reaction NiCl2* + H* → NiCl* + HCl* on Ni/Si-terminated NiSi(111) precovered with 2.6 H per nm², 1.16 nm² of surface per periodic cell / rev-vdW-DF2 (remark: the layer rearranges into a higher form than its reference, and a lower one may exist; the barrier may be too low, as DFT didn't follow the whole path) / Ni-Cl bond length in the transition state (breaking bond) 2.36 angstrom / Cl···H distance in the TS geometry (bond making) 1.54 angstrom / magnitude of the imaginary frequency at the transition state in the rigid-slab approximation 398 cm⁻¹ / transition-state net Bader charge of the adsorbate -0.79 e / E_ZPE(TS) − E_ZPE(IS) -0.11 eV